Calculations on MgP2 in P43212 with DFT-HSE06 yield a calculated bandgap of 2.15 eV.